Calculated properties

crystal  case  theory  result
fluorine-passivated Ge(100)-2×1 surface with one fluorine atom on each dimer atom  etch step (*Ge)2(*GeF)GeF + MeOH(g) → (*Ge)2(*GeF)Ge(OCH3) + HF(g) (MeOH replacing F), lateral cell size: 1.28 nm²  r²SCAN+rVV10  transition-state shift in the cell's outward dipole moment, referenced to the surface before the step 0.70 e Å; transition-state Hirshfeld charge of the reacting germanium atom 0.21 e; transition-state Hirshfeld charge of the reacting fluorine atom -0.29 e; transition-state Hirshfeld charge of the reacting oxygen atom -0.11 e; transition-state Hirshfeld charge of the reacting hydrogen atom 0.14 e; outward surface dipole change per cell from before to after the step, with any gas-phase product removed 0.37 e Å
α-cristobalite SiO2(101) with a single-silanol surface concentration of 4.9 × 10¹⁴ cm⁻²  reaction O-Si(SiCl3)Cl2* + H2O2 → O-Si(SiCl3)Cl(OOH)* + HCl (co-reactant's ligand exchange; following O-H* + Si2Cl6 → O-Si(SiCl3)Cl2* + HCl; the grafted Si is bonded to one O of the surface; SiCl3 = trichlorosilyl), computational cell spanning 1.63 nm^2  r²SCAN+rVV10  outward dipole moment change Δμ per cell after the reaction step, relative to the surface before it, excluding any gas-phase product -0.26 e Å